Calculated properties

r2SCAN run on NbZrN₂ (space group P6₃mc, no. 186), substitutional hafnium impurity at the zirconium site, 12.5% Hf finished: length of lattice vector a = 3.164 Å, c lattice constant = 10.67 Å, mean dopant–neighbour distance over the 6 closest atoms = 2.239 Å, relative change in mean atomic volume = 0.028 %